First-principles data

Ti2Pt2TlSb (I-42d) | r²SCAN+rVV10 (remark: doubtful: it includes the strain energy of another functional's geometry) | ΔE_f: -0.73 eV/atom
BiHgBa2Sb (No. 11) | r²SCAN | ΔE_f: -0.94 eV/atom
MgSiS3 (No. 148) | r²SCAN+D3(BJ) | ΔE_f: -1.07 eV/atom
V2WZr (No. 225) | HSE (remark: doubtful: it includes the strain energy of another functional's geometry) | ΔE_f: 0.19 eV/atom
Rh6W2MoMg3 (No. 65) | SevenNet-l3i5 (machine-learned potential) (remark: doubtful: it relaxed to a cell whose proportions differ from the given one's by over 8%) | ΔE_f: -0.35 eV/atom
Hf2VRu (P4/mmm) | SevenNet-l3i5 (machine-learned potential) (remark: not the ground state) | ΔE_f: -0.46 eV/atom
ZnGaTa4C2 (No. 187) | PET-OMat-S (machine-learned potential) | ΔE_f: -0.48 eV/atom
WZn2CuAs4 (No. 121) | MACE-MPA-0 (machine-learned potential) | ΔE_f: 0.14 eV/atom
ordered PbGe0.25Sn0.75 (No. 3) | BEEF-vdW | ΔE_f: 0.19 eV/atom
Al4InCuO8 (No. 216) | DFT-LDA (remark: doubtful: it includes the strain energy of another functional's geometry) | ΔE_f: -2.73 eV/atom
Zr3Se4Te2 (No. 164) | HSE06+D3(BJ) | ΔE_f: -1.37 eV/atom
ordered Ca2N2Se0.5S0.5 (No. 5) | HSE | ΔE_f: -1.06 eV/atom
CsAlTe2 (C2) | r²SCAN (remark: doubtful) | ΔE_f: -0.99 eV/atom
MoW2Nb3 (No. 38) | HSE | ΔE_f: -0.07 eV/atom
GaMoNbSc (No. 99) | r²SCAN-L | ΔE_f: -0.27 eV/atom
TaWSe2Te2 (P3m1) | SCAN (remark: doubtful: it includes the strain energy of another functional's geometry) | ΔE_f: -0.38 eV/atom
ZnAuCsTe2 (No. 67) | r²SCAN | ΔE_f: -0.71 eV/atom
Sn3TaS5Te3 (No. 6) | optB88-vdW | ΔE_f: -0.46 eV/atom
Al3P2As (No. 119) | r²SCAN | ΔE_f: -0.70 eV/atom
ordered W1.5Mo3.5Ta (No. 71) | GGA-PBEsol | ΔE_f: -0.10 eV/atom
Ni4PtPdFe2B4 (No. 38) | HSE | ΔE_f: -0.15 eV/atom
ZnAgCu2 (No. 123) | r²SCAN+rVV10 | ΔE_f: 0.01 eV/atom
CdZnBeTe3 (No. 9) | GGA-PBEsol | ΔE_f: -0.36 eV/atom
SiP (No. 194) | PET-MAD-S 1.6 (machine-learned potential) (remark: doubtful: it includes the strain energy of another functional's geometry) | ΔE_f: 0.15 eV/atom; vs expt.: SiP (Cmc21): formation enthalpy -62 kJ/mol, or -0.321 eV/atom (298 K, relative to white phosphorus)